Computed values

Ni2CoAl in P3m1, at 2.5 GPa by SCAN -> density of states within about 0.2 eV of the Fermi level 0.632 states/eV per atom, mean Fermi velocity 3.578 10⁵ m/s, spin polarisation near the Fermi level -20.87 %, largest spin moment on one atom 1.404 μB